DFT results

RhV2 (C2/m) by TM -> density of states within about 0.4 eV of the Fermi level 1.036 states/eV per atom
TiHfO (P2/m), 1 + 1 superlattice by TPSS -> density of states within about 0.4 eV of the Fermi level 0.360 states/eV per atom
W4BC (P2/c), 1 + 1 superlattice by MS2 (remark: doubtful: it includes the strain energy of another functional's geometry) -> formation energy 0.0 eV/atom
Eu2RbKO4 (P2/m), 1 + 1 superlattice by DFT (PBEsol) -> volume 17 Å³/atom
IrNiTa2P2 (Pmn21), 2 + 2 superlattice by MACE-MPA-0 (machine-learned potential) -> bulk modulus 266 GPa
Cu6PtPdMg4 (R-3m), 1 + 1 superlattice by EAM (force field) (remark: doubtful: it relaxed to a cell whose proportions differ from the given one's by over 8%) -> elastic constant C44 35.40 GPa, Poisson's ratio (Hill average) 0.347, longitudinal speed of sound in a polycrystal 4.704 km/s, transverse speed of sound in a polycrystal 2.279 km/s, elastic Debye temperature 305.0 K
InHfN2 (P4/nmm), 4 + 4 superlattice by PET-OMat-S (machine-learned potential) -> formation energy -0.8 eV/atom
rock-salt manganese(II) oxide by rMGGAC (remark: not the ground state) -> density of states within about 0.4 eV of the Fermi level 0.170 states/eV per atom, spin polarisation near the Fermi level 86.10 %, largest spin moment on one atom 4.562 μB; vs measured: ordered moment 5 μB (for Mn, neutron diffraction)
GaCr4 (I4/m) by DFT (PBEsol) -> density of states within about 0.4 eV of the Fermi level 0.696 states/eV per atom
BaGa3Ge (I4mm) by BEEF-vdW -> density of states within about 0.4 eV of the Fermi level 0.318 states/eV per atom
CuNi2 (P-3m1) by DFT (PBEsol) -> volume 11 Å³/atom
NbWS4 (R-3m), 1 + 1 superlattice by RPA@r2SCAN -> formation energy -0.9 eV/atom
LiLuPdGe (F-43m) by PBEsol+DMFT -> largest lasting moment of a d shell in the paramagnet 0.013 μB, largest instantaneous moment of a d shell 0.775 μB
GdYIn2Al4 (P4/mmm), 1 + 1 superlattice by HSE06 hybrid DFT -> density of states within about 0.4 eV of the Fermi level 0.322 states/eV per atom, spin polarisation near the Fermi level -5.15 %, largest spin moment on one atom 7.162 μB
Ag2SnAsS4 (P1) by r2SCAN meta-GGA -> formation energy -0.2 eV/atom
rock-salt mercury telluride by MS2 -> density of states within about 0.4 eV of the Fermi level 0.534 states/eV per atom